Compound  Symmetry  Theory  Result
ThP  Fm-3m, no. 225  DFT-r2SCAN  nearest neighbours (Th–P) 2.93 Å
Ruddlesden–Popper Cs<sub>2</sub>SnI<sub>2</sub>Cl<sub>2</sub>  -  r²SCAN+rVV10  nearest neighbours (Sn–Cl) 2.78 Å; nearest neighbours (Sn–I) 3.16 Å; nearest neighbours (Cs–Cl) 3.69 Å
BaAs  P-62m, no. 189  r²SCAN+rVV10  nearest neighbours (As–As) 2.47 Å; nearest neighbours (Ba–As) 3.28 Å
CsLaZnTe<sub>3</sub>  Cmcm, no. 63  r²SCAN+rVV10  nearest neighbours (Zn–Te) 2.64 Å; nearest neighbours (La–Te) 3.18 Å; nearest neighbours (Cs–Te) 3.81 Å
CaCu<sub>2</sub>O<sub>4</sub>  Pmna, no. 53  DFT-r2SCAN  nearest neighbours (Cu–O) 1.82 Å; nearest neighbours (Ca–O) 2.42 Å
Sr<sub>4</sub>Ru<sub>2</sub>O<sub>9</sub>  P321, no. 150  DFT-r2SCAN  nearest neighbours (Ru–O) 1.85 Å; nearest neighbours (Sr–O) 2.45 Å
Sc2O2(SeO3)  P21/c  DFT-r2SCAN  nearest neighbours (Se–O) 1.67 Å; nearest neighbours (Sc–O) 2.01 Å
NaLa2TaO6  P21/c  DFT-r2SCAN  nearest neighbours (Ta–O) 1.98 Å; nearest neighbours (Na–O) 2.33 Å; nearest neighbours (La–O) 2.37 Å